We ran PBE0-D3(BJ) on r2SCAN+rVV10 geometries on one NH3 molecule in SiO₂ with an amorphous structure (remark: not checked against measurements; a learned potential made the glass) and found that its solution energy at the lowest site (from the free gas, negative if bound, median over 5 cells) is -0.72 eV.